Simulation summary

crystal; method; result
CaB2O4(101)/BaS(100) interface; r²SCAN+rVV10; "ideal work of separation 0.406 J/m^2; shortest interatomic distance across the interface 2.12 angstrom; dipole-induced potential shift at the interface 0.739 eV"
Fm-3m NaF(100) on I4/mmm Ca4P2O(001), fit 2; r²SCAN+rVV10; "ideal work of separation 0.503 J/m^2; shortest interatomic distance across the interface 2.31 angstrom; dipole-induced potential shift at the interface -1.33 eV"
Rh(001) on top of MoN(10−11) (δ-MoN structure); r²SCAN+rVV10; "ideal work of separation 4.37 J/m^2; work of adhesion (limited to the metal's work of cohesion) 4.37 J/m^2; θ_c 65.0 °; interface spacing 1.89 angstrom"
Fm-3m Rh(111) on P4/mmm MnGa(101); r²SCAN+rVV10; "ideal work of separation 4.60 J/m^2; shortest interatomic distance across the interface 2.56 angstrom; Φ(film) − Φ(substrate) 0.594 eV"